Within r²SCAN, without spin-orbit coupling, over all directions, Ag7PS6 (P213) is found to have a mean electron effective mass of 0.24 electron masses.
MgBeSi2P4 (I-4) was studied in r²SCAN, without spin-orbit coupling, over all directions, where its mean electron effective mass equals 0.39 electron masses.
Within HSE06 with spin-orbit coupling where it matters, over all directions, BaCdO2 (Pnma) is found to have a mean electron effective mass of 0.34 electron masses.
Within r2SCAN, ilmenite-type ZnGeO3 (R-3) is found to have a mean electron effective mass of 0.25 electron masses.